DFT results

Task: estimate the r2SCAN+rVV10 with HSE06 band edges result for the As_i defect in K2GeAs2 (Ibam).
Answer: number of singly occupied orbitals in the +1 charge state 0.00, number of singly occupied orbitals in the 0 charge state 1 and number of singly occupied orbitals in the -1 charge state 0.00

Q: What does r2SCAN with HSE06 band edges give for the Fe_i defect in ferroelectric orthorhombic HfO2 (remark: further charges may be stable)?
A: The number of singly occupied orbitals in the +4 charge state is 2, the number of singly occupied orbitals in the +3 charge state is 1, the number of singly occupied orbitals in the +2 charge state is 0.00, the number of singly occupied orbitals in the +1 charge state is 3, the number of singly occupied orbitals in the -1 charge state is 1 and the number of singly occupied orbitals in the -2 charge state is 0.00.

Q: What does r2SCAN+rVV10 with HSE06 band edges give for interstitial Te in BiTeI (P21/m) (remark: further charges may be stable)?
A: The number of singly occupied orbitals in the +4 charge state is 0.00, the number of singly occupied orbitals in the +3 charge state is 1, the number of singly occupied orbitals in the +2 charge state is 0.00, the number of singly occupied orbitals in the +1 charge state is 1, the number of singly occupied orbitals in the 0 charge state is 0.00 and the number of singly occupied orbitals in the -2 charge state is 0.00.

Task: estimate the r2SCAN with HSE06 band edges result for the La_Ba defect in dolomite-type BaTiB2O6 (R-3) (remark: further charges may be stable; The perfect crystal gains by a distortion that a defect or a carrier set off in another calculation, so it is probably unstable at 0 K, and these numbers are for the undistorted form).
Answer: number of singly occupied orbitals in the +1 charge state 0.00 and number of singly occupied orbitals in the 0 charge state 1